ordered Ta$_{0.5}$Nb$_{0.5}$Sb [P1], Cm site ordering / GGA-PBEsol / configurational energy (Pc ordering taken as zero) 0.247 meV atom⁻¹